Computed values

r2SCAN+rVV10 gives a surface F atom (bonded to Hf; 0.5 Å below the adsorbate-free surface's top heavy atom) beside intact adsorbed W(CO)6 on fluorinated (-111) facet of m-HfO2 (θ_F = 18.3 nm⁻²) (surface coverage 0.76 nm⁻²) (remark: the surface is metastable, as it has a lower form; a bond of the surface opens) a bond length F-Hf of 1.91 Å.